| Formula | Case | Method | Remark | C_Q (e²qQ/h) of ¹⁷O [MHz] | Asymmetry η_Q of the quadrupole coupling tensor |
|---|---|---|---|---|---|
| underdense amorphous InGaZnO4 of density 4.75 g/cm³ | O atom (neighbours Zn at 1.94 Å (which has 3 O), Zn at 2.06 Å (3 O), In at 2.20 Å (5 O), In at 2.21 Å (5 O); 2.78 Å from the defect) at an O vacancy (charge +2; the missing O was bonded to 1 In and 3 Zn; nearest metals In at 2.0 Å, Zn at 2.0 Å, Zn at 2.3 Å, Zn at 3.1 Å and Zn at 3.2 Å) | r²SCAN | such values missed their lab check; a learned potential made the glass | 1.95 | 0.64 |